- boron nitride in F-43m, #216, C-for-B substitution, charge 0, spin 1/2, about C3v symmetry: PBEsol on HSE06 geometries (remark: this charge is never the stable one) net spin magnetization summed over all B sites 0.26 electrons, net spin magnetization summed over all C sites 0.44 electrons, net spin magnetization summed over all N sites 0.30 electrons